DFT results

Task: estimate the r²SCANh result for BaHf(BO3)2 in No. 148.
Answer: computed E_g^dir 6.38 eV, D_calc 5.55 g/cm3 and formation energy ΔE_cp relative to the most competing phases -37 meV atom⁻¹

Q: What does DFT-r2SCAN give for PbHfN2 in P4/nmm?
A: The computed E_g^dir is 1.00 eV.